r2SCAN run on Cr3CoH5 (chromium cobalt hydride) (I4/mcm), spin-restricted finished: volume = 6.3 Å3/atom
r2SCAN+U run on Li3Fe5Mo2O10 (lithium iron molybdenum oxide) (P-1) finished: crystallographic density D_x = 5.41 g/cc, decomposition energy ΔE_d (compound minus competing phases) = 26 meV/atom
DFT (r2SCAN) run on lithium manganate (LiMn2O4) (Imma), start: r²SCAN finished: r2SCAN mean-field band gap underlying one-shot GW = 0.28 eV
r2SCAN run on Rb3AgSe (Pnma) finished: formation energy per atom = -0.61 eV per atom
r2SCAN run on CeOF2 (P21/c), spin-restricted finished: volume = 12.8 Å3/atom
PBE run on NdO2 (Pa-3) finished: crystallographic density D_x = 6.08 g/cc, decomposition energy ΔE_d (compound minus competing phases) = 395 meV/atom
PBE run on Rb3TaTe4 (rubidium tantalum telluride) (Cmc21) finished: computed direct gap E_g^dir = 1.49 eV
HSE06 run on Y3Bi5Se12 (R3m) finished: computed direct gap E_g^dir = 1.54 eV